Simulation summary

GGA-PBEsol predicts that tetragonal Ti2WMoAl12 [P4/mmm] has a density of states within about 0.4 eV of the Fermi level of 0.355 states/eV per atom.

GGA-PBEsol predicts that rhombohedral MgMn4S6 [R-3] (biaxially strained by -3.6% in the (0001) plane) has a density of states within about 0.4 eV of the Fermi level of 0.593 states/eV per atom, a spin polarisation near the Fermi level of 0.31 %, a largest spin moment on one atom of 2.683 μB, an energy relative to the unstrained cell of 14.74 meV/atom and a mean in-plane stress, positive in tension of -4.423 GPa.

PBE+D3(BJ) gives WMo2VS8 [P-6m2] a density of states within about 0.4 eV of the Fermi level of 0.158 states/eV per atom, a spin polarisation near the Fermi level of -22.44 % and a largest spin moment on one atom of 0.727 μB.

GGA-PBEsol gives Ta2Nb3MoC6 [P3m1] (-3% biaxial strain in the (11-20) plane) a density of states within about 0.4 eV of the Fermi level of 0.362 states/eV per atom, an energy relative to the unstrained cell of 45.42 meV/atom and a mean in-plane stress, positive in tension of -22.95 GPa.

r²SCAN predicts that rhombohedral TiTaCo8Cu2 [R3m] (-3% [0001] uniaxial strain) (remark: doubtful) has a density of states within about 0.4 eV of the Fermi level of 0.899 states/eV per atom, a spin polarisation near the Fermi level of -53.09 % and a largest spin moment on one atom of 1.676 μB.

PBE+D3(BJ) gives monoclinic SnPt3Se8 [C2/m] (biaxially strained by +2% in the (100) plane) a density of states within about 0.4 eV of the Fermi level of 0.239 states/eV per atom, an energy relative to the unstrained cell of 7.870 meV/atom and a mean in-plane stress, positive in tension of 2.974 GPa.

r²SCAN predicts that NbW3Se6Te2 [Pm] (remark: doubtful) has a density of states within about 0.4 eV of the Fermi level of 0.255 states/eV per atom.

GGA-PBEsol predicts that orthorhombic MnFe2Ni9 [Cmmm] has a density of states within about 0.4 eV of the Fermi level of 0.831 states/eV per atom, a spin polarisation near the Fermi level of -37.78 % and a largest spin moment on one atom of 3.264 μB.